formula, case, method, remark, intensity-weighted centroid of the harmonic frequencies [cm^-1], harmonic frequency of the deuterated isotopologue (D replacing H) [cm^-1]
α-cristobalite SiO2(101) with a single-silanol density of 4.9 nm⁻², "band of the torsion of CH3 bonded to C (mixed with the skeletal bend at N bonded to two C and Hf; 2 modes per cell) at the reacting site after the step O-H* + Hf(NEt2)4 → O-Hf(NEt2)3* + HNEt2, supercell cross-section 1.6 nm²", r2SCAN+rVV10, "such values missed their lab check in r2SCAN+rVV10; the product may have lower forms; less sure, as it couples to atoms that were held", 317, 264